First-principles data

r2SCAN+rVV10 predicts that the band of the symmetric In-C stretch of CH3 bonded to In (one mode per cell) at the reacting site after the step O-H* + InMe3 → O-InMe2* + CH4 on hydroxylated monoclinic HfO2(-111), with 2.3 terminal OH and 2.3 bridging OH per nm² (1.3 nm² cell) (remark: noisy force constants; the product may have lower forms) has a Cartesian interatomic force constant along the bond of 9.8 eV/Å². r2SCAN+rVV10 predicts that the band of the Hf-Cl stretch of Cl bonded to Hf (one mode per cell) at the reacting site after the step HfCl4 → HfCl3* + Cl* on bare Rh(111) (1.0 nm² cell) (remark: noisy force constants; the product may have lower forms) has a Cartesian interatomic force constant along the bond of 13.5 eV/Å². r2SCAN+rVV10 gives the band of the O-H stretch of hydrogen-bonded OH bonded to Al and In (one mode per cell) at the reacting site after the step O-AlCl2* + H2O → O-AlCl(OH)* + HCl (earlier: AlCl3 monomer binds at O-H and loses Cl as HCl) on a-InGaZnO₄ (6.9 OH/nm²) (1.2 nm² cell) (remark: one small patch, and a learned potential made the glass; noisy force constants; the product may have lower forms) a Cartesian interatomic force constant along the bond of 37.7 eV/Å².